* bare Mo(110), adsorbed product of the step BH3 → BH2* + H*, coverage 0.89 per nm²: r2SCAN on r2SCAN+rVV10 geometries (remark: the product may have lower forms) work function with the adsorbate 4.55 eV
* bare Ru(0001), intact adsorbed C2H2, coverage 0.99 per nm²: r2SCAN on r2SCAN+rVV10 geometries work function with the adsorbate 4.65 eV
* adsorbate-free W(110), reacted NO (split into N (on W) and O (on W)), adsorbed at a surface density of 0.88 × 10¹⁴ per cm²: r2SCAN on r2SCAN+rVV10 geometries (remark: other products may be lower) work function with the adsorbate 4.94 eV
* pristine RuAl(110), adsorbed atomic Cl, adsorbed at a surface density of 1.00 × 10¹⁴ per cm²: r2SCAN on r2SCAN+rVV10 geometries work function with the adsorbate 4.82 eV
* bare Cu(111), adsorbed atomic F, coverage 1.14 per nm²: r2SCAN on r2SCAN+rVV10 geometries work function with the adsorbate 5.05 eV
* clean NiSi(010) surface (indexed in Pnma with b as the shortest axis), intact adsorbed SiBr4, adsorbed at a surface density of 0.89 × 10¹⁴ per cm²: r2SCAN on r2SCAN+rVV10 geometries (remark: the thin slab distorts; the surface is metastable, as it has a lower form; at best metastable, as a reacted form is lower) work function with the adsorbate 4.17 eV
* CoSi₂(111) (bare, Si-Co-Si termination), reacted InCl3 (split into Cl2In (on Co and Si) and Cl (on Co and Si)), adsorbed at a surface density of 0.91 × 10¹⁴ per cm²: r2SCAN on r2SCAN+rVV10 geometries (remark: other products may be lower) work function with the adsorbate 5.44 eV
* adsorbate-free Ir(111), intact adsorbed BH3, adsorbed at a surface density of 0.98 × 10¹⁴ per cm²: r2SCAN on r2SCAN+rVV10 geometries (remark: at best metastable, as a reacted form is lower) work function with the adsorbate 5.24 eV